{"formula": "3C-SiC", "sg": "F-43m", "case": "C on Si's site next to O on C's site, 3C polytype, charge +1, spin 1/2, about C3v symmetry, nucleus: C with 3 C at 1.56 Å, part of the defect and with the most spin", "xc": "HSE06 hybrid DFT", "isotropic ¹³C hyperfine coupling a [MHz]": 78.2, "axial ¹³C hyperfine coupling b (A∥ = a + 2b) [MHz]": 46.6, "net spin on the atom (in its Voronoi cell) [electrons]": 0.444, "net s spin on the atom (in its PAW sphere) [electrons]": 0.020, "net p spin on the atom (in its PAW sphere) [electrons]": 0.253}
{"formula": "C", "sg": "Fd-3m", "case": "Cd on C's site, charge 0, spin 1, about C3v symmetry, nucleus: C with 4 C at 1.48 to 1.56 Å, 1.48 Å from the atom with the most spin, mean of 3 alike", "xc": "HSE06 hybrid DFT", "isotropic ¹³C hyperfine coupling a [MHz]": -9.16, "axial ¹³C hyperfine coupling b (A∥ = a + 2b) [MHz]": 0.64, "net spin on the atom (in its Voronoi cell) [electrons]": -0.005, "net s spin on the atom (in its PAW sphere) [electrons]": -0.003, "net p spin on the atom (in its PAW sphere) [electrons]": -0.008}